Computed values

At the ωB97X-D3(BJ) level, gaseous Ru(O2CH) (name: (formato)ruthenium) shows a smallest ruthenium–oxygen internuclear separation (central atom to ligand) of 2.229 Å, a longest Ru–O distance from the central atom to a ligand of 2.237 Å and a θ(O–Ru–O) of 59 degrees. According to ωB97X-D3(BJ), gaseous Ru(acac)2(CO)2⁺ (doublet, cation of: bis(acetylacetonato)dicarbonylruthenium) has a smallest ruthenium–oxygen internuclear separation (central atom to ligand) of 1.978 Å, a longest Ru–O distance from the central atom to a ligand of 2.002 Å, a distance from the ruthenium centre to a ligand carbon atom of 1.975 Å, a θ(C–Ru–C) of 89 degrees, a C-Ru-O bond angle (min.) of 89 degrees and a θ_max(C–Ru–O) of 179 degrees. At the ωB97X-D3(BJ) level, gaseous Ru(O2CH)⁻ (quintet, anion of: (formato)ruthenium) shows a smallest ruthenium–oxygen internuclear separation (central atom to ligand) of 2.452 Å, a longest Ru–O distance from the central atom to a ligand of 2.462 Å and a θ(O–Ru–O) of 54 degrees. According to ωB97X-D3(BJ), gaseous RuO2H⁺ (triplet, rearranged, cation of: hydridodioxoruthenium) has a minimum Ru-O distance of 1.620 Å and an interatomic distance d(Ru-H) of 2.499 Å. According to ωB97X-D3(BJ), gaseous Ru(acac)2(CO)2⁻ (doublet, anion of: bis(acetylacetonato)dicarbonylruthenium) has a smallest ruthenium–oxygen internuclear separation (central atom to ligand) of 2.143 Å, a longest Ru–O distance from the central atom to a ligand of 2.435 Å, a distance from the ruthenium centre to a ligand carbon atom of 1.835 Å, a θ(C–Ru–C) of 89 degrees, a C-Ru-O bond angle (min.) of 92 degrees and a θ_max(C–Ru–O) of 177 degrees. According to ωB97X-D3(BJ), gaseous Ru(OH)4⁺ (doublet, cation of: tetrahydroxoruthenium) has a smallest ruthenium–oxygen internuclear separation (central atom to ligand) of 1.779 Å, a longest Ru–O distance from the central atom to a ligand of 1.822 Å, a smallest ∠(O–Ru–O) of 87 degrees and a widest O–Ru–O angle of 120 degrees. At the ωB97X-D3(BJ) level, gaseous RuO2I2⁺ (doublet, rearranged, cation of: diiododioxoruthenium) shows a minimum Ru-O distance of 1.632 Å and a minimum Ru-I distance of 2.552 Å. According to ωB97X-D3(BJ), gaseous RuO3F (name: fluorotrioxoruthenium) has a smallest ruthenium–oxygen internuclear separation (central atom to ligand) of 1.650 Å, a longest Ru–O distance from the central atom to a ligand of 1.691 Å, an interatomic distance d(Ru-F) of 1.839 Å, a F-Ru-O bond angle (min.) of 99 degrees, a θ_max(F–Ru–O) of 109 degrees and a smallest ∠(O–Ru–O) of 108 degrees.